face-centered cubic Ti by MEAM (force field) => energy relative to hcp 48.24 meV atom⁻¹